Computed values

r2SCAN+rVV10 predicts that Ag1 Ga1 Ni2 (space group P4/mmm) has a theoretical E_gap of 0.00 eV. B3LYP predicts that Ge1 Si3 Sn2 (space group I-4m2) has a theoretical direct band gap of 1.258 eV.